Simulation summary

PBEsol+DMFT run on cubic Na2LiCoH6 [Fm-3m] finished: highest long-lived on-site d-electron moment in the paramagnetic (PM) phase = 0.000 μB, largest equal-time local magnetic moment of any d shell = 1.175 μB
PBEsol+DMFT run on tetragonal MnCo2Ni [I-4m2], at the lattice parameters of WCo2Ni finished: highest long-lived on-site d-electron moment in the paramagnetic (PM) phase = 3.227 μB, largest equal-time local magnetic moment of any d shell = 3.476 μB
PBEsol+DMFT run on rhombohedral Ti2MnCoSb2 [R3m] finished: highest long-lived on-site d-electron moment in the paramagnetic (PM) phase = 2.115 μB, largest equal-time local magnetic moment of any d shell = 2.617 μB
PBEsol+DMFT run on orthorhombic MnZnF4 [Pnc2] (remark: not the ground state) finished: highest long-lived on-site d-electron moment in the paramagnetic (PM) phase = 4.922 μB, largest equal-time local magnetic moment of any d shell = 4.929 μB
PBEsol+DMFT run on CaCo2Ge2 [I4/mmm] finished: highest long-lived on-site d-electron moment in the paramagnetic (PM) phase = 0.121 μB, largest equal-time local magnetic moment of any d shell = 1.392 μB, quasiparticle mass renormalisation = 1.296
PBEsol+DMFT run on tetragonal ZrTa2Fe3 [P4/mmm], +2.4% (001) biaxial strain finished: highest long-lived on-site d-electron moment in the paramagnetic (PM) phase = 0.738 μB, largest equal-time local magnetic moment of any d shell = 1.830 μB, quasiparticle mass renormalisation = 1.909
PBEsol+DMFT run on orthorhombic ScTi2NbO7 [Cmcm] finished: highest long-lived on-site d-electron moment in the paramagnetic (PM) phase = 0.137 μB, largest equal-time local magnetic moment of any d shell = 1.501 μB
PBEsol+DMFT run on orthorhombic Ni5Cu2Au2 [Immm], -1% (001) biaxial strain finished: highest long-lived on-site d-electron moment in the paramagnetic (PM) phase = 0.329 μB, largest equal-time local magnetic moment of any d shell = 1.018 μB, quasiparticle mass renormalisation = 2.339
PBEsol+DMFT run on tetragonal Ti2MnFe [P4/mmm], P4/mmm configuration, 67% heteroatomic pairs finished: highest long-lived on-site d-electron moment in the paramagnetic (PM) phase = 0.388 μB, largest equal-time local magnetic moment of any d shell = 1.904 μB, quasiparticle mass renormalisation = 1.377
PBEsol+DMFT run on Ba2RuFeO6 [P4/mmm], P4/mmm order with 67% unlike pairs finished: highest long-lived on-site d-electron moment in the paramagnetic (PM) phase = 4.371 μB, largest equal-time local magnetic moment of any d shell = 4.447 μB
PBEsol+DMFT run on rhombohedral SbNiF6 [R-3], pressurized to 3 GPa finished: highest long-lived on-site d-electron moment in the paramagnetic (PM) phase = 1.899 μB, largest equal-time local magnetic moment of any d shell = 1.931 μB
PBEsol+DMFT run on Ba2CoAgN2 [Pmmm] finished: highest long-lived on-site d-electron moment in the paramagnetic (PM) phase = 1.726 μB, largest equal-time local magnetic moment of any d shell = 1.981 μB